Computed values

1. Co1 Mn3 Ni2 (R32): r2SCAN meta-GGA bulk modulus K 136 GPa
2. Ge1 Mn1 O5 Sr1 (C2/m): r2SCAN+U net spin moment 0.00 μB per atom